First-principles data

HSE06 hybrid DFT run on LaAgOSe(100) slab (P4/nmm), 8.2 Å thick film finished: computed direct gap E_g,dir = 1.811 eV
HSE06 hybrid DFT run on WMo2O6(100) slab (P42/mnm), 4.9 Å thick film finished: computed energy gap = 0.00 eV